DFT results

formula  symmetry  method  result
Hf4AlC2P  P-6m2  DFT (r2SCAN)  imaginary part of the interband dielectric function at 0.5 eV 16; imaginary part of the interband dielectric function at 0.75 eV 16; imaginary part of the interband dielectric function at 1 eV 10; imaginary part of the interband dielectric function at 1.25 eV 15; imaginary part of the interband dielectric function at 1.5 eV 19; imaginary part of the interband dielectric function at 2 eV 16
Sr₂Pd₆SiP  R3̄m  DFT (r2SCAN)  imaginary part of the interband dielectric function at 3 eV 10; imaginary part of the interband dielectric function at 5 eV 4.7
Ir2CoGa  P4/mmm  DFT (r2SCAN)  imaginary part of the interband dielectric function at 0.5 eV 25; imaginary part of the interband dielectric function at 0.75 eV 26; imaginary part of the interband dielectric function at 1 eV 25; imaginary part of the interband dielectric function at 1.25 eV 24; imaginary part of the interband dielectric function at 1.5 eV 25; imaginary part of the interband dielectric function at 2 eV 23
Cs₂Lu₂Sb₂S  I4/mmm  r2SCAN+rVV10  imaginary part of the interband dielectric function at 3 eV 8.3; imaginary part of the interband dielectric function at 5 eV 6.7
MoAlGe  P3₂12  DFT (r2SCAN)  imaginary part of the interband dielectric function at 0.5 eV 21; imaginary part of the interband dielectric function at 0.75 eV 11; imaginary part of the interband dielectric function at 1 eV 18; imaginary part of the interband dielectric function at 1.25 eV 15; imaginary part of the interband dielectric function at 1.5 eV 18; imaginary part of the interband dielectric function at 2 eV 15
PdPt₄Cu  P4/mmm  DFT (r2SCAN)  imaginary part of the interband dielectric function at 0.5 eV 121; imaginary part of the interband dielectric function at 0.75 eV 69; imaginary part of the interband dielectric function at 1 eV 51; imaginary part of the interband dielectric function at 1.25 eV 38; imaginary part of the interband dielectric function at 1.5 eV 31; imaginary part of the interband dielectric function at 2 eV 19
ScZr3  Pmmn  DFT (r2SCAN)  imaginary part of the interband dielectric function at 0.5 eV 56; imaginary part of the interband dielectric function at 0.75 eV 52; imaginary part of the interband dielectric function at 1 eV 45; imaginary part of the interband dielectric function at 1.25 eV 35; imaginary part of the interband dielectric function at 1.5 eV 29; imaginary part of the interband dielectric function at 2 eV 27
BaAuGa2Sn  Imm2  DFT (r2SCAN)  imaginary part of the interband dielectric function at 0.5 eV 89; imaginary part of the interband dielectric function at 0.75 eV 46; imaginary part of the interband dielectric function at 1 eV 35; imaginary part of the interband dielectric function at 1.25 eV 22; imaginary part of the interband dielectric function at 1.5 eV 22; imaginary part of the interband dielectric function at 2 eV 17
Mg2Pt3Al  P-3m1  DFT (r2SCAN)  imaginary part of the interband dielectric function at 3 eV 8.1; imaginary part of the interband dielectric function at 5 eV 4.8
SrSc₄Cu₅  P4/mmm  DFT (r2SCAN)  imaginary part of the interband dielectric function at 3 eV 7.6; imaginary part of the interband dielectric function at 5 eV 7.5
Cu₂ZrSi  Cmcm  DFT (r2SCAN)  imaginary part of the interband dielectric function at 0.5 eV 20; imaginary part of the interband dielectric function at 0.75 eV 30; imaginary part of the interband dielectric function at 1 eV 31; imaginary part of the interband dielectric function at 1.25 eV 25; imaginary part of the interband dielectric function at 1.5 eV 27; imaginary part of the interband dielectric function at 2 eV 22
La₂Cu₂In  P4/mbm  DFT (r2SCAN)  imaginary part of the interband dielectric function at 0.5 eV 65; imaginary part of the interband dielectric function at 0.75 eV 57; imaginary part of the interband dielectric function at 1 eV 39; imaginary part of the interband dielectric function at 1.25 eV 24; imaginary part of the interband dielectric function at 1.5 eV 19; imaginary part of the interband dielectric function at 2 eV 16
Sr2AuGa3  P-6m2  DFT (r2SCAN)  imaginary part of the interband dielectric function at 0.5 eV 38; imaginary part of the interband dielectric function at 0.75 eV 28; imaginary part of the interband dielectric function at 1 eV 18; imaginary part of the interband dielectric function at 1.25 eV 12; imaginary part of the interband dielectric function at 1.5 eV 12; imaginary part of the interband dielectric function at 2 eV 22
Ti₂S₃  R3̄  DFT (r2SCAN)  imaginary part of the interband dielectric function at 0.5 eV 29; imaginary part of the interband dielectric function at 0.75 eV 24; imaginary part of the interband dielectric function at 1 eV 25; imaginary part of the interband dielectric function at 1.25 eV 15; imaginary part of the interband dielectric function at 1.5 eV 9.3; imaginary part of the interband dielectric function at 2 eV 6.3
SrGe₂As₂  R3̄m  r2SCAN+rVV10  imaginary part of the interband dielectric function at 0.5 eV 2.7; imaginary part of the interband dielectric function at 0.75 eV 5.9; imaginary part of the interband dielectric function at 1 eV 10; imaginary part of the interband dielectric function at 1.25 eV 13; imaginary part of the interband dielectric function at 1.5 eV 13; imaginary part of the interband dielectric function at 2 eV 15
ScCuAs₂  P4/nmm  DFT (r2SCAN)  imaginary part of the interband dielectric function at 0.5 eV 27; imaginary part of the interband dielectric function at 0.75 eV 26; imaginary part of the interband dielectric function at 1 eV 17; imaginary part of the interband dielectric function at 1.25 eV 19; imaginary part of the interband dielectric function at 1.5 eV 22; imaginary part of the interband dielectric function at 2 eV 18
Y₂Rh₄GaGe₃  P4̄m2  DFT (r2SCAN)  imaginary part of the interband dielectric function at 3 eV 9.6; imaginary part of the interband dielectric function at 5 eV 6.8
Zr2Zn16In  R3m  DFT (r2SCAN)  imaginary part of the interband dielectric function at 0.5 eV 47; imaginary part of the interband dielectric function at 0.75 eV 42; imaginary part of the interband dielectric function at 1 eV 32; imaginary part of the interband dielectric function at 1.25 eV 29; imaginary part of the interband dielectric function at 1.5 eV 29; imaginary part of the interband dielectric function at 2 eV 31
Zr₂Ti₅NbCo₂  P4/mbm  DFT (r2SCAN)  imaginary part of the interband dielectric function at 0.5 eV 95; imaginary part of the interband dielectric function at 0.75 eV 66; imaginary part of the interband dielectric function at 1 eV 52; imaginary part of the interband dielectric function at 1.25 eV 39; imaginary part of the interband dielectric function at 1.5 eV 31; imaginary part of the interband dielectric function at 2 eV 27
LaZnAlGe2  P3m1  DFT (r2SCAN)  imaginary part of the interband dielectric function at 3 eV 18; imaginary part of the interband dielectric function at 5 eV 9.6
Y2Ir3CuGa4  P-4m2  DFT (r2SCAN)  imaginary part of the interband dielectric function at 0.5 eV 86; imaginary part of the interband dielectric function at 0.75 eV 58; imaginary part of the interband dielectric function at 1 eV 34; imaginary part of the interband dielectric function at 1.25 eV 25; imaginary part of the interband dielectric function at 1.5 eV 25; imaginary part of the interband dielectric function at 2 eV 14
Y3Mg3RhPdCu  P-6  DFT (r2SCAN)  imaginary part of the interband dielectric function at 0.5 eV 92; imaginary part of the interband dielectric function at 0.75 eV 60; imaginary part of the interband dielectric function at 1 eV 41; imaginary part of the interband dielectric function at 1.25 eV 25; imaginary part of the interband dielectric function at 1.5 eV 21; imaginary part of the interband dielectric function at 2 eV 16
ZrPtCuIn  F-43m  DFT (r2SCAN)  imaginary part of the interband dielectric function at 3 eV 14; imaginary part of the interband dielectric function at 5 eV 15
Sc₄Pd₃  R3̄m  DFT (r2SCAN)  imaginary part of the interband dielectric function at 3 eV 7.4; imaginary part of the interband dielectric function at 5 eV 11
BaAgZn  P6̄m2  DFT (r2SCAN)  imaginary part of the interband dielectric function at 0.5 eV 35; imaginary part of the interband dielectric function at 0.75 eV 31; imaginary part of the interband dielectric function at 1 eV 38; imaginary part of the interband dielectric function at 1.25 eV 22; imaginary part of the interband dielectric function at 1.5 eV 14; imaginary part of the interband dielectric function at 2 eV 9.1
CaMgPt  Pnma  DFT (r2SCAN)  imaginary part of the interband dielectric function at 3 eV 8.2; imaginary part of the interband dielectric function at 5 eV 3.4
Ag₈Al₂Sn  C2/m  DFT (r2SCAN)  imaginary part of the interband dielectric function at 0.5 eV 70; imaginary part of the interband dielectric function at 0.75 eV 42; imaginary part of the interband dielectric function at 1 eV 26; imaginary part of the interband dielectric function at 1.25 eV 21; imaginary part of the interband dielectric function at 1.5 eV 15; imaginary part of the interband dielectric function at 2 eV 13
Pd₃Au₂Bi  Cmmm  DFT (r2SCAN)  imaginary part of the interband dielectric function at 0.5 eV 39; imaginary part of the interband dielectric function at 0.75 eV 54; imaginary part of the interband dielectric function at 1 eV 47; imaginary part of the interband dielectric function at 1.25 eV 35; imaginary part of the interband dielectric function at 1.5 eV 27; imaginary part of the interband dielectric function at 2 eV 25
La₂Ru₂Ga₂C  C2/m  DFT (r2SCAN)  imaginary part of the interband dielectric function at 3 eV 15; imaginary part of the interband dielectric function at 5 eV 8.7
Ca2CuAu4Ge3  P-4m2  DFT (r2SCAN)  imaginary part of the interband dielectric function at 0.5 eV 74; imaginary part of the interband dielectric function at 0.75 eV 33; imaginary part of the interband dielectric function at 1 eV 21; imaginary part of the interband dielectric function at 1.25 eV 16; imaginary part of the interband dielectric function at 1.5 eV 16; imaginary part of the interband dielectric function at 2 eV 14
hcp Al  P6₃/mmc  DFT (r2SCAN)  imaginary part of the interband dielectric function at 3 eV 3.8; imaginary part of the interband dielectric function at 5 eV 1.0
W₂C  P3̄1m  DFT (r2SCAN)  imaginary part of the interband dielectric function at 0.5 eV 110; imaginary part of the interband dielectric function at 0.75 eV 67; imaginary part of the interband dielectric function at 1 eV 40; imaginary part of the interband dielectric function at 1.25 eV 27; imaginary part of the interband dielectric function at 1.5 eV 22; imaginary part of the interband dielectric function at 2 eV 19